First-principles data

r²SCAN+rVV10 gives the (11-20) facet of KTaO3 (space group R-3) (10.9-Å-thick slab) an ionization energy of 6.90 eV.
SCAN+rVV10 gives CoAl6Si2 (space group P31m) a density of states within about 0.4 eV of the Fermi level of 0.245 states/eV per atom.
MGGAC predicts that the (11-20) facet of PtPdAgB (space group R3m) (9.2-Å-thick slab) has a calculated band gap of 0.00 eV.
DFT-LDA gives Pt2GaSi (space group P2_1/m) (remark: doubtful: it includes the strain energy of another functional's geometry) an energy of formation of -0.75 eV/atom.
BEEF-vdW gives Mn3In2Al (space group P2/m) a density of states within about 0.4 eV of the Fermi level of 0.743 states/eV per atom, a spin polarisation near the Fermi level of -33.26 % and a largest spin moment on one atom of 3.210 μB.
BEEF-vdW predicts that the (010) facet of LaYIrGa (space group Amm2) (6.2-Å-thick slab) (remark: doubtful: it includes the strain energy of another functional's geometry) has a surface energy of 1.03 J/m2.
v2-sregTM predicts that the (110) surface of Pt3Ni2Au (space group P4/mmm) (7.7 Å film) has a net moment of 0.44 μB/atom.
MVS gives the (10-11) facet of CaIr2O6 (space group P-31m) (13.2-Å-thick slab) a net moment of 0.37 μB/atom.
HSE06 hybrid DFT predicts that K8Na4P2BiSb (space group Imm2) has a calculated band gap of 0.68 eV.
PET-OMat-S (machine-learned potential) gives W4Cr9 (space group R-3m) an energy of formation of 0.08 eV/atom.
HISS+SOC gives the (101) facet of La2Ni2O5 (space group P4_2/m) (8.3-Å-thick slab) (remark: doubtful: it includes the strain energy of another functional's geometry) a surface energy of 1.30 J/m2.
AM05 gives PbSnTeS (space group Pmmm) (remark: doubtful: it includes the strain energy of another functional's geometry) an energy of mixing from PbSnS2 and PbSnTe2 in the P4/mmm structure of 82.33 meV/atom.